First-principles data

## Ga2BN3(100) surface (space group Imm2), 4.4 Å slab
PET-OMat-S (machine-learned potential) results
surface energy: 1.50 J/m2

## ZrGe (space group Pnma), (001) surface, 10.7 Å film
HSE results
remark: doubtful: it includes the strain energy of another functional's geometry
surface energy: 1.47 J/m2

## Ag5Au(10-10) surface (space group P-62m), 12.9 Å slab
EAM (force field) results
surface energy: 1.04 J/m2

## Y2Ge3N4O3(100) surface (space group P-421m), 11.7 Å slab
LDA results
remark: doubtful: it includes the strain energy of another functional's geometry
surface energy: 2.01 J/m2

## Pt3Cu4 (space group C2/m), (100) surface, 15.6 Å film
EAM (force field) results
surface energy: 2.28 J/m2

## RhPtCu2 (space group R3m), (11-20) surface, 6.6 Å film
PET-OMAD-S (machine-learned potential) results
surface energy: 2.20 J/m2

## AuMoTi2(110) surface (space group Fm-3m), 6.7 Å slab
PET-OMAD-S (machine-learned potential) results
surface energy: 2.08 J/m2

## LiScSi2O6 (space group C2/c), (001) surface, 10.1 Å film
MS-PBEl results
remark: doubtful: it includes the strain energy of another functional's geometry
surface energy: 1.19 J/m2

## Pt4B(0001) surface (space group R-3m), 5.3 Å slab
GGA-PBEsol results
surface energy: 1.44 J/m2

## Ga2Au4Y3(001) surface (space group C2/m), 7.7 Å slab
PET-MAD-S 1.6 (machine-learned potential) results
surface energy: 1.12 J/m2

## Cr4N (space group Fdd2), (010) surface, 6.9 Å film
HSE results
remark: doubtful: it includes the strain energy of another functional's geometry
surface energy: 2.76 J/m2

## diindium selenide(0001) surface (space group P63/mmc), 11.3 Å slab
r²SCAN results
surface energy: 0.20 J/m2

## Ta2Mg2O7(010) surface (space group P-1), 5.1 Å slab
MACE-MPA-0 (machine-learned potential) results
surface energy: 0.92 J/m2

## WPd2Ag (space group P4/mmm), (110) surface, 5.9 Å film
GGA-PBEsol results
surface energy: 2.14 J/m2

## Co3Ru2(110) surface (space group Immm), 8.4 Å slab
r2SCAN+rVV10 results
remark: doubtful: it includes the strain energy of another functional's geometry
surface energy: 2.65 J/m2

## BiSrBaAt(11-20) surface (space group R3m), 10.0 Å slab
sX-LDA results
remark: doubtful: it includes the strain energy of another functional's geometry
surface energy: 0.51 J/m2